Simulation summary

a-Ga2O3, reaction Ga-O + NH3 → Ga-NH2 + H-O of one molecule with one Ga-O bond, at a typical 2.01 Å bond making Ga–O–Ga angles of 112° and 136°, target Ga bonded to 6 O, leaving O to 3 Ga; PBE0-D3(BJ) on r2SCAN+rVV10 geometries (remark: a learned potential made the glass); calculated gap of the cell at Γ (before the molecule comes): 4.58 eV; calculated gap of the cell at Γ (with the molecule beside it, before it reacts): 4.51 eV; calculated gap of the cell at Γ (in the product): 4.28 eV
product complex of the gas-phase protolysis Ni(CH2CHCH2)Cp + HBr → Ni(CH2CHCH2)Br + CpH, multiplicity: singlet; ωB97X-D3(BJ); H-C distance (bond that the reaction forms): 1.10 Å; H-C Mayer bond order (bond that the reaction forms): 0.91
ligand-exchange pathway from SnHCl3 + BH3 to SnH2Cl2 + BH2Cl in the gas phase; transition-state theory with Eckart tunneling on ωB97M-V//ωB97X-D3(BJ) (remark: not checked against measurements; overstated, as the saddle lies below the reactants); log10 of the reaction probability per collision (100 °C, high-pressure limit): -5.1; log10 of the reaction probability per collision (200 °C, high-pressure limit): -4.9; log10 of the reaction probability per collision (300 °C, high-pressure limit): -4.7; log10 of the reaction probability per collision (400 °C, high-pressure limit): -4.6
a-In-Zn-O (cation ratio In:Zn = 1:5), Zn atom (bonded to 4 O at 1.92 to 2.07 Å) (the higher in coupling of 2 such), non-defective cell, melt-quench realization 6; r2SCAN (remark: such values missed their lab check; a learned potential made the glass); quadrupole coupling C_Q of ⁶⁷Zn: 25.5 MHz; field-gradient asymmetry η: 0.70